Calculated properties

formula	space group	system	experimental value	theory	remark	result
InGa2AlAs4	Cm	-	-	DD-r²SCANH	-	theoretical band gap 1.4 eV
InMnGaF6	P312	(0001)-plane biaxial strain: +3%, cell clamped out of plane	-	mTASK	-	largest spin moment on one atom 4.750 μB
Nb4InC2P	P-6m2	-	-	optB88-vdW	-	density of states within about 0.2 eV of the Fermi level 0.449 states/eV per atom
Cd2CoSn	P6_3/mmc	-	-	DFT (PBEsol)	-	density 9.131 g/cm³; mean distance to the nearest neighbour 2.665 Å; lattice constant a 4.396 Å; lattice constant c 8.747 Å; mean distance from the Cd site to its 11 nearest neighbours 2.939 Å
ScCa2BiO6	R3	-	-	mBEEF	-	volume 14 Å³ per atom
Zr2VC	P-6m2	-	-	SevenNet-0 (machine-learned potential)	-	energy of formation -0.3 eV per atom
1T-tantalum(IV) sulfide	-	[11-20] axis strained uniaxially by +3.6%	-	vdW-DF3-opt1	-	lowest optical phonon at the zone centre (negative if imaginary) 211.2 cm⁻¹
Cd3Hg2Zn2Te7	R3m	-	-	hybrid DFT (HSE06)	-	theoretical smallest direct gap 0.883 eV
SiSbTe3	R-3	-	-	optPBE-vdW	-	mean electron mass 0.12 electron masses
WRuCoPd	Pmmm	-	-	r²SCAN+rVV10	-	net moment 0.3 μB per atom
LaPd2Ga	R-3m	-	-	MACE-MPA-0 (machine-learned potential)	-	energy of formation -0.8 eV per atom
IrPSe	P2_13	-	-	DFT (r2SCAN)	-	lowest optical phonon at the zone centre (negative if imaginary) 129.6 cm⁻¹
Nb2V3Al	R-3m	+1.2% equibiaxial strain in (11-20)	-	HSE12s	-	density of states within about 0.2 eV of the Fermi level 0.815 states/eV per atom; energy relative to the unstrained cell 3.261 meV/atom; mean in-plane stress, positive in tension 2.630 GPa
TlYTe2	R3m	-	-	DFT (PBEsol)	-	elastic constant C33 65.44 GPa; elastic constant C44 21.73 GPa; Poisson's ratio (Hill average) 0.277; longitudinal speed of sound in a polycrystal 2.950 km/s; transverse speed of sound in a polycrystal 1.639 km/s; elastic Debye temperature 169.0 K
chalcopyrite magnesium germanium phosphide	-	+1.5% shear deformation between [100] and [001]	unstrained MgGeP2 (sphalerite, F-43m): band gap = 2.0 eV	hybrid DFT (HSE06)	-	theoretical smallest direct gap 2.092 eV; energy relative to the unstrained cell 0.784 meV/atom; shear stress 0.759 GPa
ordered Sn0.5Ge0.1Si0.4	Imm2	-	-	PET-MAD-S 1.6 (machine-learned potential)	-	elastic Debye temperature 280.2 K
CdPt5P	P4/mmm	-	-	hybrid DFT (HSE06)	without LO-TO splitting	top optical phonon 328 cm⁻¹
CrB-type yttrium monosilicide	-	[100] axis strained uniaxially by +0.8%	unstrained YSi (Cmcm): band gap = 0 eV (metallic, no gap)	r²SCAN+D3(BJ)-ATM	-	theoretical band gap 0.0 eV
Co4Ni4AsP3	I4mm	at 10 GPa	-	DFT (r2SCAN)	-	density of states within about 0.4 eV of the Fermi level 0.326 states/eV per atom
hafnia	Pa-3	-	-	DFT (PBEsol)	-	lowest optical phonon at the zone centre (negative if imaginary) -147.4 cm⁻¹
V5Si	Cmmm	-	-	DFT (r2SCAN)	-	longest distance from V to its first shell of neighbours 3.123 Å
BaPBiO6	P312	-	-	hybrid DFT (HSE06)	-	energy of formation -1.8 eV per atom
Fr2Li3Br5	C2/m	-	-	r²SCAN+D3(BJ)-ATM	-	hole mass (harmonic mean over directions) 1.248 m_e
Ti3MoC2N2	Cmmm	-	-	r²SCAN+SOC	-	density of states within about 0.2 eV of the Fermi level 0.335 states/eV per atom
MgInAlO4	R3m	+3% uniaxial strain along [0001]	-	DFT (r2SCAN)	-	lowest optical phonon at the zone centre (negative if imaginary) 121.6 cm⁻¹; mean lattice thermal conductivity at 300 K 26.34 W/(m K); lattice thermal conductivity across the c axis at 300 K 30.77 W/(m K); lattice thermal conductivity along the c axis at 300 K 17.50 W/(m K); mean lattice thermal conductivity at 300 K with a single isotope of each element 26.54 W/(m K)
VTiTaO6	P4_2nm	-	-	hybrid DFT (HSE06)	-	net moment 0.2 μB per atom
Al2B3N5	I-4m2	-1% equibiaxial strain in (100)	-	hybrid DFT (HSE06)	-	theoretical smallest direct gap 4.524 eV; energy relative to the unstrained cell 3.892 meV/atom; mean in-plane stress, positive in tension -8.162 GPa
CaCd2ZnSe4	R3m	-	-	DFT (r2SCAN)	-	density 4.670 g/cm³; mean distance to the nearest neighbour 2.600 Å; lattice constant a 4.304 Å; lattice constant c 42.97 Å; mean distance from the Ca site to its 4 nearest neighbours 2.783 Å
MgVO3	Cmcm	-3% uniaxial strain along [001], other dimensions held	-	DFT (PBEsol)	without LO-TO splitting	top optical phonon 998 cm⁻¹
HfZr4S10	C2/m	-	-	rVV10	-	volume 23 Å³ per atom
TiNbVW	F-43m	-	-	AM05	-	density of states within about 0.2 eV of the Fermi level 1.632 states/eV per atom; mean Fermi velocity 3.912 10⁵ m/s
ScZrSnN	P6_3mc	-	-	DFT (PBEsol)	-	volume 17 Å³ per atom